Simulation summary

r²SCAN gives 10H-silicon carbide (P3m1, no. 156) (+1.2% uniaxial strain along [1-100]) an average transverse strain of -0.155 %.
optB88-vdW gives tantalum disilicide (TaSi2) (I4/mmm, no. 139) a DOS near EF (about ±0.2 eV) of 0.280 states/eV per atom.
LDA gives Nb2CN (P4/mmm, no. 123) a DOS near EF (about ±0.2 eV) of 0.444 states/eV per atom and an average electron speed at the Fermi level of 7.776 10⁵ m/s.
GGA-PBEsol gives HfWFe2 (P4/mmm, no. 123) a ΔEf of -0.08 eV/atom.
SevenNet-l3i5 (machine-learned potential) predicts that TiMoCoAl5 (P4/mmm, no. 123) has a B0 of 130 GPa.
LDA predicts that Ag3In (P-6m2, no. 187) (remark: doubtful: it includes the strain energy of another functional's geometry) has a ΔEf of 0.09 eV/atom.
GGA-PBEsol gives MoNbN (P3m1) a DOS near EF (about ±0.2 eV) of 0.610 states/eV per atom and an average electron speed at the Fermi level of 5.496 10⁵ m/s.
GGA-PBE gives MgCdTi2O6 (R3) (+2.4% uniaxial strain along [1-100]) a calculated bandgap of 3.08 eV.
GGA-PBE gives Si7C4Ge3 (R3m, no. 160) (-0.75% biaxial strain in the (0001) plane) an out-of-plane strain normal to (0001) of 0.392 %.
GGA-PBE gives nickel (Ni) (-2.25% uniaxial strain along [110], other dimensions held) a calculated bandgap of 0.00 eV. In experiments on unstrained Ni (Fm-3m), the band gap is 0 eV (a metal, no gap).
GGA-PBE gives Cu2PbGeSe4 (I-4, no. 82) (-1.5% biaxial strain in the (001) plane) a lattice parameter a of 5.806 Å, a c-axis length of 12.30 Å, a mass density of 5.788 g/cm3, an average nearest-neighbor distance ⟨dNN⟩ of 2.521 Å, a minimum distance from Cu to its nearest neighbors of 2.461 Å and a longest Cu bond length in the first coordination shell of 2.484 Å.
PBE+D4 gives MgZn4Se3Te2 (R3m, no. 160) (remark: doubtful: it includes the strain energy of another functional's geometry) a ΔEf of -0.65 eV/atom.
LDA gives zinc metastannate (ZnSnO3) (R3m, no. 160) a softest optical mode frequency at q = 0 (negative if unstable) of 121.2 1/cm.
GGA-PBEsol gives Ta2MoCo9 (R3m, no. 160) (-1.6% biaxial strain in the (0001) plane) an out-of-plane strain normal to (0001) of 0.996 %.
GGA-PBEsol predicts that Sc2InN3 (P4/mmm, no. 123) (+4.5% uniaxial strain along [001], other dimensions held) (remark: doubtful: the gap is so narrow that the bands may be inverted) has a conduction-band effective mass of 0.23 mₑ.
GGA-PBEsol gives V2CSi (R-3m) (+0.75% biaxial strain in the (0001) plane) (remark: doubtful: the average over energy may be far from the value at the Fermi level itself, and can even change the other way) a DOS near EF (about ±0.2 eV) of 0.990 states/eV per atom.
PBE+D3(BJ) gives WMoS4 (P-6m2, no. 187) (remark: without LO-TO splitting) a highest optical phonon frequency at Γ of 468 1/cm.
r2SCAN+SOC predicts that thorium hexaboride (ThB6) (Pm-3m, no. 221) (-0.8% biaxial strain in the (001) plane) has a DOS near EF (about ±0.2 eV) of 0.203 states/eV per atom, a strain energy Es of 2.266 meV/atom and a half-trace of the in-plane stress tensor (compression negative) of -4.672 GPa.
GGA-PBE gives IrMn (P4/mmm, no. 123) (remark: doubtful) a magnetization M of 0.54 μ_B/atom.
GGA-PBE gives Zn3SiO5 (P4/nmm, no. 129) a lattice parameter a of 6.466 Å, a c-axis length of 4.737 Å, a mass density of 5.102 g/cm3, an average nearest-neighbor distance ⟨dNN⟩ of 1.812 Å, a minimum distance from Zn to its nearest neighbors of 1.913 Å and a longest Zn bond length in the first coordination shell of 2.386 Å.
HSE06@PBE predicts that trigonal lithium niobate (+2% uniaxial strain along [11-20], other dimensions held) has a calculated direct gap Eg,dir of 5.377 eV. As measured, unstrained LiNbO3 (R3c) has a smallest direct gap of 4.0 eV (single crystal, 298 K, direct transition).
GGA-PBEsol predicts that GeO2 (C2/c) (+0.5% biaxial strain in the (001) plane) has a strain energy Es of 0.007 meV/atom and a half-trace of the in-plane stress tensor (compression negative) of 0.342 GPa.
GGA-PBEsol gives a sheet of LaLuGeI2 (+2.4% biaxial strain in its plane) a calculated direct gap Eg,dir of 0.611 eV.
GGA-PBEsol predicts that YLu2ScO6 (R3, no. 146) has an atomic volume of 14.0 Å³ per atom.